Relaxed structures from a DFT study of these cases:
- a 2-atom Mg cluster on bare wurtzite ZnO(10-10)
- a single Mg adatom on bare wurtzite ZnO(10-10)
- a 3-atom Mg cluster on bare wurtzite ZnO(10-10)
- a 4-atom Mg cluster on bare wurtzite ZnO(10-10)

They can include metastable forms and reference structures, such as a clean host or a free molecule. Learned potentials proposed many of the starting structures, and made any amorphous part.

A slab (Mg3O64Zn64, net moment 0.1 μB), relaxed in r2SCAN+rVV10 with the first 64 atoms held:
131
Lattice="12.9027 0 0 0 10.3924 0 0 0 27.8" pbc="T T F"
O 1.607 1.972 2
O 4.833 1.972 2
O 8.059 1.972 2
O 11.284 1.972 2
O 1.607 7.168 2
O 4.833 7.168 2
O 8.059 7.168 2
O 11.284 7.168 2
Zn 1.607 0.163 2.344
Zn 4.833 0.163 2.344
Zn 8.059 0.163 2.344
Zn 11.284 0.163 2.344
Zn 1.607 5.359 2.344
Zn 4.833 5.359 2.344
Zn 8.059 5.359 2.344
Zn 11.284 5.359 2.344
Zn 3.22 2.578 2.815
Zn 6.446 2.578 2.815
Zn 9.671 2.578 2.815
Zn 12.897 2.578 2.815
Zn 3.22 7.774 2.815
Zn 6.446 7.774 2.815
Zn 9.671 7.774 2.815
Zn 12.897 7.774 2.815
O 3.22 4.541 2.964
O 6.446 4.541 2.964
O 9.671 4.541 2.964
O 12.897 4.541 2.964
O 3.22 9.737 2.964
O 6.446 9.737 2.964
O 9.671 9.737 2.964
O 12.897 9.737 2.964
O 3.22 1.941 4.765
O 6.446 1.941 4.765
O 9.671 1.941 4.765
O 12.897 1.941 4.765
O 3.22 7.137 4.765
O 6.446 7.137 4.765
O 9.671 7.137 4.765
O 12.897 7.137 4.765
Zn 3.22 5.179 4.878
Zn 6.446 5.179 4.878
Zn 9.671 5.179 4.878
Zn 12.897 5.179 4.878
Zn 3.22 10.376 4.878
Zn 6.446 10.376 4.878
Zn 9.671 10.376 4.878
Zn 12.897 10.376 4.878
Zn 1.607 2.556 5.675
Zn 4.833 2.556 5.675
Zn 8.059 2.556 5.675
Zn 11.284 2.556 5.675
Zn 1.607 7.752 5.675
Zn 4.833 7.752 5.675
Zn 8.059 7.752 5.675
Zn 11.284 7.752 5.675
O 1.607 4.53 5.758
O 4.833 4.53 5.758
O 8.059 4.53 5.758
O 11.284 4.53 5.758
O 1.607 9.726 5.758
O 4.833 9.726 5.758
O 8.059 9.726 5.758
O 11.284 9.726 5.758
O 1.602 7.125 7.547
Zn 1.636 0.019 7.552
O 4.824 1.949 7.589
O 8.076 1.928 7.595
O 1.597 1.979 7.568
O 11.298 1.957 7.57
Zn 1.619 5.159 7.599
Zn 4.845 5.169 7.649
Zn 11.248 5.167 7.603
O 8.073 7.145 7.598
O 11.287 7.142 7.576
O 4.82 7.15 7.596
Zn 4.878 10.364 7.61
Zn 11.211 10.379 7.591
Zn 8.069 5.156 7.658
Zn 8.055 10.335 7.672
Zn 3.213 2.667 8.425
Zn 0.015 7.794 8.429
O 12.901 9.746 8.421
Zn 6.455 2.573 8.477
Zn 9.69 2.607 8.477
O 12.889 4.507 8.47
Zn 3.177 7.722 8.502
Zn 6.447 7.787 8.464
Zn 9.692 7.758 8.509
O 3.217 9.71 8.474
Zn 12.888 2.531 8.591
O 6.448 4.541 8.589
O 3.203 4.611 8.606
O 9.693 4.572 8.628
O 9.689 9.739 8.642
O 6.423 9.759 8.655
Zn 0.023 0.375 10.017
Zn 3.204 0.097 10.204
Zn 12.89 5.317 10.222
O 0.045 7.249 10.348
O 6.417 1.947 10.442
O 3.155 2.03 10.361
O 9.761 1.981 10.422
O 3.061 7.197 10.442
O 6.437 7.194 10.419
Zn 9.679 0.022 10.547
Zn 6.459 5.201 10.525
O 9.794 7.187 10.482
Zn 3.101 5.197 10.557
Zn 9.781 5.175 10.579
Zn 6.393 10.366 10.602
Zn 1.325 2.507 10.863
Zn 11.546 2.518 10.941
Zn 4.798 2.844 10.974
Zn 8.086 2.771 10.982
Zn 4.762 7.874 10.979
Zn 8.104 7.944 11.013
Zn 11.384 8.099 11.077
O 1.439 4.436 11.317
O 8.108 4.598 11.319
O 4.78 4.661 11.32
O 11.545 10.008 11.345
O 11.466 4.467 11.356
O 8.064 9.778 11.37
O 1.575 10.084 11.389
Zn 1.496 7.877 11.516
O 4.603 9.755 11.451
O 12.882 2.191 12.529
Mg 0.062 0.253 12.594
Mg 0.021 4.133 12.635
Mg 3.084 9.727 12.753

A slab (Mg3O64Zn64), relaxed in PBEsol with the first 64 atoms held:
131
Lattice="12.9027 0 0 0 10.3924 0 0 0 27.8" pbc="T T F"
O 1.607 1.972 2
O 4.833 1.972 2
O 8.059 1.972 2
O 11.284 1.972 2
O 1.607 7.168 2
O 4.833 7.168 2
O 8.059 7.168 2
O 11.284 7.168 2
Zn 1.607 0.163 2.344
Zn 4.833 0.163 2.344
Zn 8.059 0.163 2.344
Zn 11.284 0.163 2.344
Zn 1.607 5.359 2.344
Zn 4.833 5.359 2.344
Zn 8.059 5.359 2.344
Zn 11.284 5.359 2.344
Zn 3.22 2.578 2.815
Zn 6.446 2.578 2.815
Zn 9.671 2.578 2.815
Zn 12.897 2.578 2.815
Zn 3.22 7.774 2.815
Zn 6.446 7.774 2.815
Zn 9.671 7.774 2.815
Zn 12.897 7.774 2.815
O 3.22 4.541 2.964
O 6.446 4.541 2.964
O 9.671 4.541 2.964
O 12.897 4.541 2.964
O 3.22 9.737 2.964
O 6.446 9.737 2.964
O 9.671 9.737 2.964
O 12.897 9.737 2.964
O 3.22 1.941 4.765
O 6.446 1.941 4.765
O 9.671 1.941 4.765
O 12.897 1.941 4.765
O 3.22 7.137 4.765
O 6.446 7.137 4.765
O 9.671 7.137 4.765
O 12.897 7.137 4.765
Zn 3.22 5.179 4.878
Zn 6.446 5.179 4.878
Zn 9.671 5.179 4.878
Zn 12.897 5.179 4.878
Zn 3.22 10.376 4.878
Zn 6.446 10.376 4.878
Zn 9.671 10.376 4.878
Zn 12.897 10.376 4.878
Zn 1.607 2.556 5.675
Zn 4.833 2.556 5.675
Zn 8.059 2.556 5.675
Zn 11.284 2.556 5.675
Zn 1.607 7.752 5.675
Zn 4.833 7.752 5.675
Zn 8.059 7.752 5.675
Zn 11.284 7.752 5.675
O 1.607 4.53 5.758
O 4.833 4.53 5.758
O 8.059 4.53 5.758
O 11.284 4.53 5.758
O 1.607 9.726 5.758
O 4.833 9.726 5.758
O 8.059 9.726 5.758
O 11.284 9.726 5.758
Zn 11.307 5.225 7.543
O 1.631 1.93 7.579
O 8.023 1.926 7.572
O 11.287 1.912 7.559
O 4.832 1.952 7.602
Zn 1.668 5.183 7.598
Zn 7.98 5.194 7.591
O 4.849 7.134 7.597
O 1.606 7.154 7.588
O 8.085 7.158 7.609
O 11.277 7.175 7.594
Zn 8.017 10.342 7.617
Zn 11.303 10.338 7.608
Zn 4.833 5.152 7.672
Zn 1.624 10.344 7.653
Zn 4.84 10.354 7.66
Zn 9.661 2.515 8.402
O 9.678 4.484 8.372
O 12.895 4.468 8.429
Zn 12.892 7.877 8.435
Zn -0.001 2.48 8.459
Zn 3.219 2.598 8.488
Zn 6.442 2.587 8.498
Zn 3.23 7.786 8.482
Zn 6.466 7.803 8.496
O 9.668 9.747 8.529
Zn 9.683 7.783 8.581
O 3.226 9.753 8.62
O 3.197 4.575 8.67
O 6.463 4.564 8.668
O 6.458 9.77 8.65
O 12.881 9.823 8.652
Zn 9.701 5.207 10.08
Zn 0.027 5.26 10.12
Zn 9.697 0.055 10.316
O 0.023 7.183 10.312
O 9.684 2.037 10.397
O 3.207 7.169 10.445
O 6.45 7.199 10.428
O 3.175 2.029 10.456
O 6.506 2.001 10.471
O 12.841 2.002 10.452
O 9.751 7.119 10.49
Zn 3.198 0.039 10.554
Zn 6.524 0.009 10.586
Zn 12.799 0.002 10.607
Zn 3.201 5.217 10.604
Zn 6.45 5.242 10.59
Zn 1.565 2.846 11.044
Zn 4.843 2.789 11.017
Zn 8.079 2.908 11.024
Zn 11.267 2.907 11.018
Zn 4.82 8.05 10.992
Zn 1.607 8.031 11.057
O 4.833 4.606 11.425
O 8.281 4.757 11.446
Zn 7.98 7.815 11.407
O 1.556 9.846 11.394
O 4.855 9.86 11.37
O 1.368 4.708 11.505
O 11.253 4.748 11.545
O 11.142 9.733 11.528
O 8.204 9.813 11.466
Zn 11.523 7.772 11.568
Mg 9.626 5.983 12.444
Mg 12.81 5.557 12.649
Mg 9.622 9.257 12.734

A slab (Mg3O64Zn64), relaxed in rev-vdW-DF2 with the first 64 atoms held:
131
Lattice="12.9027 0 0 0 10.3924 0 0 0 27.8" pbc="T T F"
O 1.607 1.972 2
O 4.833 1.972 2
O 8.059 1.972 2
O 11.284 1.972 2
O 1.607 7.168 2
O 4.833 7.168 2
O 8.059 7.168 2
O 11.284 7.168 2
Zn 1.607 0.163 2.344
Zn 4.833 0.163 2.344
Zn 8.059 0.163 2.344
Zn 11.284 0.163 2.344
Zn 1.607 5.359 2.344
Zn 4.833 5.359 2.344
Zn 8.059 5.359 2.344
Zn 11.284 5.359 2.344
Zn 3.22 2.578 2.815
Zn 6.446 2.578 2.815
Zn 9.671 2.578 2.815
Zn 12.897 2.578 2.815
Zn 3.22 7.774 2.815
Zn 6.446 7.774 2.815
Zn 9.671 7.774 2.815
Zn 12.897 7.774 2.815
O 3.22 4.541 2.964
O 6.446 4.541 2.964
O 9.671 4.541 2.964
O 12.897 4.541 2.964
O 3.22 9.737 2.964
O 6.446 9.737 2.964
O 9.671 9.737 2.964
O 12.897 9.737 2.964
O 3.22 1.941 4.765
O 6.446 1.941 4.765
O 9.671 1.941 4.765
O 12.897 1.941 4.765
O 3.22 7.137 4.765
O 6.446 7.137 4.765
O 9.671 7.137 4.765
O 12.897 7.137 4.765
Zn 3.22 5.179 4.878
Zn 6.446 5.179 4.878
Zn 9.671 5.179 4.878
Zn 12.897 5.179 4.878
Zn 3.22 10.376 4.878
Zn 6.446 10.376 4.878
Zn 9.671 10.376 4.878
Zn 12.897 10.376 4.878
Zn 1.607 2.556 5.675
Zn 4.833 2.556 5.675
Zn 8.059 2.556 5.675
Zn 11.284 2.556 5.675
Zn 1.607 7.752 5.675
Zn 4.833 7.752 5.675
Zn 8.059 7.752 5.675
Zn 11.284 7.752 5.675
O 1.607 4.53 5.758
O 4.833 4.53 5.758
O 8.059 4.53 5.758
O 11.284 4.53 5.758
O 1.607 9.726 5.758
O 4.833 9.726 5.758
O 8.059 9.726 5.758
O 11.284 9.726 5.758
O 1.626 1.939 7.602
O 8.023 1.933 7.594
O 11.286 1.919 7.578
O 4.832 1.959 7.624
Zn 1.661 5.173 7.627
Zn 7.978 5.184 7.614
Zn 11.31 5.215 7.568
O 4.846 7.14 7.624
O 1.604 7.157 7.608
O 8.082 7.16 7.629
O 11.279 7.176 7.612
Zn 8.011 10.338 7.64
Zn 11.305 10.333 7.63
Zn 4.83 5.148 7.701
Zn 1.623 10.342 7.68
Zn 4.836 10.35 7.688
O 9.679 4.49 8.431
Zn 9.662 2.508 8.464
Zn 12.896 2.474 8.524
O 12.89 4.474 8.5
Zn 12.892 7.867 8.5
Zn 3.217 2.589 8.55
Zn 6.442 2.579 8.563
Zn 3.224 7.774 8.551
Zn 6.466 7.79 8.562
Zn 9.684 7.77 8.63
O 9.666 9.748 8.572
O 3.195 4.579 8.726
O 6.462 4.569 8.723
O 3.223 9.755 8.675
O 6.455 9.772 8.704
O 12.879 9.828 8.706
Zn 0.015 5.246 10.217
Zn 9.663 5.201 10.157
Zn 9.693 0.035 10.377
O 0.011 7.181 10.387
O 3.175 2.022 10.529
O 6.501 1.999 10.544
O 9.688 2.032 10.463
O 12.831 2.007 10.527
O 3.196 7.171 10.528
O 6.47 7.198 10.514
Zn 3.194 0.018 10.631
O 9.754 7.117 10.557
Zn 3.196 5.207 10.685
Zn 6.449 5.227 10.668
Zn 6.516 10.387 10.662
Zn 12.798 10.386 10.685
Zn 4.826 8.01 11.147
Zn 1.563 2.8 11.208
Zn 4.84 2.76 11.181
Zn 8.085 2.842 11.217
Zn 11.256 2.864 11.218
Zn 1.587 7.995 11.236
O 4.83 4.603 11.539
Zn 8.005 7.792 11.545
O 1.552 9.839 11.508
O 4.851 9.844 11.485
O 1.367 4.695 11.614
O 8.278 4.733 11.562
O 11.134 9.735 11.631
O 8.203 9.819 11.57
O 11.248 4.738 11.711
Zn 11.509 7.753 11.683
Mg 9.638 5.896 12.58
Mg 12.838 5.526 12.797
Mg 9.619 9.325 12.859

A slab (Mg3O64Zn64), relaxed in PBEsol with the first 64 atoms held:
131
Lattice="12.9027 0 0 0 10.3924 0 0 0 27.8" pbc="T T F"
O 1.607 1.972 2
O 4.833 1.972 2
O 8.059 1.972 2
O 11.284 1.972 2
O 1.607 7.168 2
O 4.833 7.168 2
O 8.059 7.168 2
O 11.284 7.168 2
Zn 1.607 0.163 2.344
Zn 4.833 0.163 2.344
Zn 8.059 0.163 2.344
Zn 11.284 0.163 2.344
Zn 1.607 5.359 2.344
Zn 4.833 5.359 2.344
Zn 8.059 5.359 2.344
Zn 11.284 5.359 2.344
Zn 3.22 2.578 2.815
Zn 6.446 2.578 2.815
Zn 9.671 2.578 2.815
Zn 12.897 2.578 2.815
Zn 3.22 7.774 2.815
Zn 6.446 7.774 2.815
Zn 9.671 7.774 2.815
Zn 12.897 7.774 2.815
O 3.22 4.541 2.964
O 6.446 4.541 2.964
O 9.671 4.541 2.964
O 12.897 4.541 2.964
O 3.22 9.737 2.964
O 6.446 9.737 2.964
O 9.671 9.737 2.964
O 12.897 9.737 2.964
O 3.22 1.941 4.765
O 6.446 1.941 4.765
O 9.671 1.941 4.765
O 12.897 1.941 4.765
O 3.22 7.137 4.765
O 6.446 7.137 4.765
O 9.671 7.137 4.765
O 12.897 7.137 4.765
Zn 3.22 5.179 4.878
Zn 6.446 5.179 4.878
Zn 9.671 5.179 4.878
Zn 12.897 5.179 4.878
Zn 3.22 10.376 4.878
Zn 6.446 10.376 4.878
Zn 9.671 10.376 4.878
Zn 12.897 10.376 4.878
Zn 1.607 2.556 5.675
Zn 4.833 2.556 5.675
Zn 8.059 2.556 5.675
Zn 11.284 2.556 5.675
Zn 1.607 7.752 5.675
Zn 4.833 7.752 5.675
Zn 8.059 7.752 5.675
Zn 11.284 7.752 5.675
O 1.607 4.53 5.758
O 4.833 4.53 5.758
O 8.059 4.53 5.758
O 11.284 4.53 5.758
O 1.607 9.726 5.758
O 4.833 9.726 5.758
O 8.059 9.726 5.758
O 11.284 9.726 5.758
O 1.611 1.933 7.583
O 4.806 1.949 7.574
O 8.086 1.949 7.574
O 11.28 1.933 7.583
Zn 4.769 5.18 7.598
Zn 8.122 5.18 7.598
O 1.613 7.13 7.588
O 4.807 7.147 7.577
O 8.085 7.146 7.576
O 11.277 7.131 7.589
Zn 4.77 10.373 7.598
Zn 8.122 10.373 7.598
Zn 1.607 5.149 7.657
Zn 11.285 5.149 7.657
Zn 1.606 10.344 7.655
Zn 11.286 10.344 7.655
Zn 6.446 2.596 8.373
O 6.446 4.555 8.441
Zn 6.446 7.789 8.381
O 6.446 9.748 8.442
Zn 3.205 2.6 8.476
Zn 9.687 2.6 8.476
Zn 12.897 2.579 8.464
Zn 3.208 7.792 8.485
Zn 9.682 7.792 8.487
Zn 12.897 7.777 8.464
O 12.897 4.545 8.609
O 12.898 9.743 8.61
O 3.235 9.758 8.649
O 9.657 9.758 8.648
O 3.236 4.566 8.652
O 9.655 4.566 8.652
Zn 6.447 0.088 10.194
Zn 6.446 5.266 10.2
O 6.446 2.027 10.331
O 6.446 7.214 10.338
O 3.236 1.982 10.43
O 9.656 1.982 10.43
O 12.897 1.954 10.409
O 3.251 7.18 10.447
O 9.637 7.181 10.45
O 12.897 7.152 10.409
Zn 3.241 0.02 10.569
Zn 9.652 0.02 10.567
Zn 3.253 5.215 10.579
Zn 9.639 5.216 10.579
Zn 12.898 5.186 10.555
Zn 12.897 10.379 10.558
Zn 1.592 2.807 11.003
Zn 4.832 2.803 11.019
Zn 8.06 2.803 11.02
Zn 11.299 2.808 11.003
Zn 1.596 7.997 11.004
Zn 4.843 8.019 11.032
Zn 8.045 8.015 11.045
Zn 11.294 7.995 11.003
O 1.639 4.612 11.402
O 11.253 4.613 11.401
O 1.638 9.803 11.403
O 11.255 9.802 11.402
O 4.992 4.647 11.465
O 7.9 4.647 11.464
O 4.988 9.88 11.453
O 7.907 9.88 11.453
Mg 6.447 4.875 12.838
Mg 6.449 9.891 12.829
Mg 6.452 7.362 14.35

A slab (Mg3O64Zn64), relaxed in rev-vdW-DF2 with the first 64 atoms held:
131
Lattice="12.9027 0 0 0 10.3924 0 0 0 27.8" pbc="T T F"
O 1.607 1.972 2
O 4.833 1.972 2
O 8.059 1.972 2
O 11.284 1.972 2
O 1.607 7.168 2
O 4.833 7.168 2
O 8.059 7.168 2
O 11.284 7.168 2
Zn 1.607 0.163 2.344
Zn 4.833 0.163 2.344
Zn 8.059 0.163 2.344
Zn 11.284 0.163 2.344
Zn 1.607 5.359 2.344
Zn 4.833 5.359 2.344
Zn 8.059 5.359 2.344
Zn 11.284 5.359 2.344
Zn 3.22 2.578 2.815
Zn 6.446 2.578 2.815
Zn 9.671 2.578 2.815
Zn 12.897 2.578 2.815
Zn 3.22 7.774 2.815
Zn 6.446 7.774 2.815
Zn 9.671 7.774 2.815
Zn 12.897 7.774 2.815
O 3.22 4.541 2.964
O 6.446 4.541 2.964
O 9.671 4.541 2.964
O 12.897 4.541 2.964
O 3.22 9.737 2.964
O 6.446 9.737 2.964
O 9.671 9.737 2.964
O 12.897 9.737 2.964
O 3.22 1.941 4.765
O 6.446 1.941 4.765
O 9.671 1.941 4.765
O 12.897 1.941 4.765
O 3.22 7.137 4.765
O 6.446 7.137 4.765
O 9.671 7.137 4.765
O 12.897 7.137 4.765
Zn 3.22 5.179 4.878
Zn 6.446 5.179 4.878
Zn 9.671 5.179 4.878
Zn 12.897 5.179 4.878
Zn 3.22 10.376 4.878
Zn 6.446 10.376 4.878
Zn 9.671 10.376 4.878
Zn 12.897 10.376 4.878
Zn 1.607 2.556 5.675
Zn 4.833 2.556 5.675
Zn 8.059 2.556 5.675
Zn 11.284 2.556 5.675
Zn 1.607 7.752 5.675
Zn 4.833 7.752 5.675
Zn 8.059 7.752 5.675
Zn 11.284 7.752 5.675
O 1.607 4.53 5.758
O 4.833 4.53 5.758
O 8.059 4.53 5.758
O 11.284 4.53 5.758
O 1.607 9.726 5.758
O 4.833 9.726 5.758
O 8.059 9.726 5.758
O 11.284 9.726 5.758
O 1.613 1.933 7.608
O 4.805 1.943 7.592
O 8.086 1.943 7.592
O 11.277 1.933 7.608
Zn 4.769 5.162 7.625
Zn 8.123 5.162 7.625
O 1.612 7.128 7.607
O 4.805 7.141 7.593
O 8.087 7.14 7.593
O 11.279 7.128 7.607
Zn 4.771 10.357 7.625
Zn 8.121 10.357 7.625
Zn 1.607 5.135 7.686
Zn 11.284 5.135 7.687
Zn 1.606 10.333 7.684
Zn 11.285 10.333 7.684
Zn 6.446 2.571 8.437
Zn 6.446 7.76 8.439
Zn 3.21 2.578 8.545
Zn 9.681 2.577 8.547
Zn 12.897 2.559 8.528
O 6.446 4.544 8.496
Zn 3.207 7.77 8.544
Zn 9.684 7.77 8.545
Zn 12.897 7.757 8.528
O 6.446 9.734 8.499
O 12.897 4.538 8.667
O 3.236 4.557 8.71
O 9.655 4.557 8.71
O 12.897 9.737 8.668
O 3.235 9.751 8.705
O 9.656 9.751 8.706
Zn 6.446 0.046 10.275
Zn 6.447 5.216 10.282
O 6.445 1.999 10.399
O 6.446 7.183 10.407
O 12.896 1.94 10.487
O 3.244 1.967 10.511
O 9.646 1.968 10.513
O 12.897 7.135 10.485
O 3.248 7.157 10.515
O 9.642 7.157 10.516
Zn 12.897 5.157 10.636
Zn 3.242 10.386 10.65
Zn 12.897 10.353 10.637
Zn 3.257 5.179 10.662
Zn 9.634 5.179 10.663
Zn 9.649 10.386 10.65
Zn 4.846 2.738 11.211
Zn 8.043 2.735 11.217
Zn 1.596 2.759 11.166
Zn 11.293 2.759 11.167
Zn 11.293 7.95 11.164
Zn 1.598 7.95 11.164
Zn 4.844 7.971 11.162
Zn 8.047 7.971 11.165
O 1.64 4.589 11.519
O 11.252 4.589 11.519
O 1.638 9.78 11.519
O 11.253 9.78 11.519
O 4.997 4.621 11.585
O 7.896 4.621 11.586
O 4.991 9.85 11.568
O 7.9 9.851 11.57
Mg 6.446 4.882 12.964
Mg 6.445 9.902 12.964
Mg 6.441 7.372 14.536

A slab (Mg4O64Zn64), relaxed in r2SCAN+rVV10 with the first 64 atoms held:
132
Lattice="12.9027 0 0 0 10.3924 0 0 0 27.8" pbc="T T F"
O 1.607 1.972 2
O 4.833 1.972 2
O 8.059 1.972 2
O 11.284 1.972 2
O 1.607 7.168 2
O 4.833 7.168 2
O 8.059 7.168 2
O 11.284 7.168 2
Zn 1.607 0.163 2.344
Zn 4.833 0.163 2.344
Zn 8.059 0.163 2.344
Zn 11.284 0.163 2.344
Zn 1.607 5.359 2.344
Zn 4.833 5.359 2.344
Zn 8.059 5.359 2.344
Zn 11.284 5.359 2.344
Zn 3.22 2.578 2.815
Zn 6.446 2.578 2.815
Zn 9.671 2.578 2.815
Zn 12.897 2.578 2.815
Zn 3.22 7.774 2.815
Zn 6.446 7.774 2.815
Zn 9.671 7.774 2.815
Zn 12.897 7.774 2.815
O 3.22 4.541 2.964
O 6.446 4.541 2.964
O 9.671 4.541 2.964
O 12.897 4.541 2.964
O 3.22 9.737 2.964
O 6.446 9.737 2.964
O 9.671 9.737 2.964
O 12.897 9.737 2.964
O 3.22 1.941 4.765
O 6.446 1.941 4.765
O 9.671 1.941 4.765
O 12.897 1.941 4.765
O 3.22 7.137 4.765
O 6.446 7.137 4.765
O 9.671 7.137 4.765
O 12.897 7.137 4.765
Zn 3.22 5.179 4.878
Zn 6.446 5.179 4.878
Zn 9.671 5.179 4.878
Zn 12.897 5.179 4.878
Zn 3.22 10.376 4.878
Zn 6.446 10.376 4.878
Zn 9.671 10.376 4.878
Zn 12.897 10.376 4.878
Zn 1.607 2.556 5.675
Zn 4.833 2.556 5.675
Zn 8.059 2.556 5.675
Zn 11.284 2.556 5.675
Zn 1.607 7.752 5.675
Zn 4.833 7.752 5.675
Zn 8.059 7.752 5.675
Zn 11.284 7.752 5.675
O 1.607 4.53 5.758
O 4.833 4.53 5.758
O 8.059 4.53 5.758
O 11.284 4.53 5.758
O 1.607 9.726 5.758
O 4.833 9.726 5.758
O 8.059 9.726 5.758
O 11.284 9.726 5.758
O 1.605 1.936 7.555
O 4.812 1.948 7.587
O 8.081 1.948 7.586
O 11.287 1.936 7.554
Zn 1.657 5.17 7.596
Zn 11.234 5.17 7.596
O 1.619 7.145 7.563
O 4.841 7.118 7.563
O 8.051 7.118 7.563
O 11.274 7.145 7.563
Zn 1.615 10.372 7.619
Zn 4.838 10.368 7.639
Zn 8.054 10.368 7.639
Zn 11.277 10.372 7.619
Zn 4.832 5.133 7.658
Zn 8.059 5.133 7.658
O 12.897 4.523 8.388
Zn 3.241 7.761 8.443
Zn 6.446 7.779 8.445
Zn 9.651 7.761 8.442
Zn 12.898 7.8 8.386
Zn 3.178 2.593 8.497
Zn 6.447 2.566 8.466
Zn 9.714 2.593 8.498
Zn 12.896 2.551 8.496
O 6.446 4.531 8.581
O 3.203 4.561 8.605
O 9.688 4.561 8.605
O 3.209 9.729 8.571
O 6.446 9.745 8.586
O 9.683 9.728 8.571
O 12.897 9.751 8.581
Zn 12.898 5.134 10.175
O 12.899 7.125 10.306
Zn 3.251 0.047 10.429
Zn 9.642 0.048 10.428
Zn 12.897 0.094 10.406
O 6.447 1.947 10.404
O 3.153 2.001 10.405
O 9.74 2.001 10.405
O 12.896 2.031 10.382
O 3.224 7.107 10.368
O 6.446 7.141 10.371
O 9.669 7.108 10.367
Zn 6.446 5.163 10.527
Zn 6.447 10.373 10.544
Zn 3.151 5.118 10.558
Zn 9.742 5.119 10.557
Zn 1.61 7.901 10.928
Zn 11.284 7.899 10.926
Zn 4.812 2.757 11.003
Zn 8.082 2.758 11.005
Zn 4.83 7.952 10.974
Zn 8.062 7.951 10.974
O 4.806 4.579 11.339
O 8.086 4.581 11.339
O 4.795 9.767 11.348
O 8.099 9.767 11.348
O 1.451 4.624 11.416
O 11.441 4.627 11.415
O 1.599 9.727 11.389
O 11.293 9.725 11.389
Zn 1.583 2.595 11.525
Zn 11.306 2.598 11.53
Mg 12.897 4.563 12.761
Mg 1.597 0.281 13.077
Mg 11.293 0.282 13.075
Mg 12.894 2.279 14.426

A slab (Mg4O64Zn64), relaxed in r2SCAN+rVV10 with the first 64 atoms held:
132
Lattice="12.9027 0 0 0 10.3924 0 0 0 27.8" pbc="T T F"
O 1.607 1.972 2
O 4.833 1.972 2
O 8.059 1.972 2
O 11.284 1.972 2
O 1.607 7.168 2
O 4.833 7.168 2
O 8.059 7.168 2
O 11.284 7.168 2
Zn 1.607 0.163 2.344
Zn 4.833 0.163 2.344
Zn 8.059 0.163 2.344
Zn 11.284 0.163 2.344
Zn 1.607 5.359 2.344
Zn 4.833 5.359 2.344
Zn 8.059 5.359 2.344
Zn 11.284 5.359 2.344
Zn 3.22 2.578 2.815
Zn 6.446 2.578 2.815
Zn 9.671 2.578 2.815
Zn 12.897 2.578 2.815
Zn 3.22 7.774 2.815
Zn 6.446 7.774 2.815
Zn 9.671 7.774 2.815
Zn 12.897 7.774 2.815
O 3.22 4.541 2.964
O 6.446 4.541 2.964
O 9.671 4.541 2.964
O 12.897 4.541 2.964
O 3.22 9.737 2.964
O 6.446 9.737 2.964
O 9.671 9.737 2.964
O 12.897 9.737 2.964
O 3.22 1.941 4.765
O 6.446 1.941 4.765
O 9.671 1.941 4.765
O 12.897 1.941 4.765
O 3.22 7.137 4.765
O 6.446 7.137 4.765
O 9.671 7.137 4.765
O 12.897 7.137 4.765
Zn 3.22 5.179 4.878
Zn 6.446 5.179 4.878
Zn 9.671 5.179 4.878
Zn 12.897 5.179 4.878
Zn 3.22 10.376 4.878
Zn 6.446 10.376 4.878
Zn 9.671 10.376 4.878
Zn 12.897 10.376 4.878
Zn 1.607 2.556 5.675
Zn 4.833 2.556 5.675
Zn 8.059 2.556 5.675
Zn 11.284 2.556 5.675
Zn 1.607 7.752 5.675
Zn 4.833 7.752 5.675
Zn 8.059 7.752 5.675
Zn 11.284 7.752 5.675
O 1.607 4.53 5.758
O 4.833 4.53 5.758
O 8.059 4.53 5.758
O 11.284 4.53 5.758
O 1.607 9.726 5.758
O 4.833 9.726 5.758
O 8.059 9.726 5.758
O 11.284 9.726 5.758
O 4.817 7.115 7.539
O 8.075 7.115 7.539
O 1.619 1.933 7.579
O 11.274 1.933 7.579
O 4.824 1.953 7.556
O 8.068 1.954 7.556
Zn 1.606 5.168 7.645
Zn 4.817 5.158 7.622
Zn 8.075 5.158 7.622
Zn 11.285 5.168 7.646
O 1.626 7.146 7.583
O 11.265 7.146 7.584
Zn 4.774 10.381 7.587
Zn 8.118 10.382 7.587
Zn 1.612 10.34 7.662
Zn 11.279 10.34 7.662
O 6.446 9.672 8.303
Zn 6.445 2.595 8.425
Zn 6.446 7.702 8.45
Zn 3.232 2.558 8.499
Zn 9.662 2.56 8.497
Zn 12.898 2.58 8.451
Zn 3.262 7.788 8.5
Zn 9.63 7.788 8.501
Zn 12.897 7.766 8.469
O 3.227 4.527 8.569
O 9.664 4.529 8.572
O 12.897 4.547 8.577
O 6.446 4.553 8.559
O 12.897 9.734 8.575
O 3.243 9.762 8.608
O 9.648 9.762 8.609
Zn 6.445 10.223 10.083
O 6.446 1.842 10.258
O 6.446 7.226 10.333
O 3.281 1.931 10.423
O 9.614 1.931 10.42
O 12.898 1.947 10.383
Zn 3.221 5.217 10.44
Zn 9.67 5.221 10.444
Zn 6.443 5.273 10.389
O 12.896 7.146 10.404
O 3.3 7.183 10.392
O 9.591 7.186 10.394
Zn 12.898 5.172 10.537
Zn 12.897 10.356 10.529
Zn 3.299 10.332 10.564
Zn 9.59 10.332 10.565
Zn 1.636 2.743 10.974
Zn 11.258 2.743 10.973
Zn 1.647 7.937 10.996
Zn 11.245 7.94 10.997
Zn 4.918 2.602 11.204
Zn 7.977 2.612 11.185
O 1.648 4.566 11.325
O 11.244 4.566 11.323
O 1.642 9.766 11.32
O 11.249 9.768 11.322
O 4.862 4.521 11.373
O 8.027 4.525 11.376
O 5.013 9.802 11.408
O 7.876 9.804 11.412
Zn 4.896 7.804 11.515
Zn 7.994 7.805 11.516
Mg 6.442 0.157 12.577
Mg 4.852 5.552 13.06
Mg 8.019 5.554 13.065
Mg 6.433 3.119 13.943
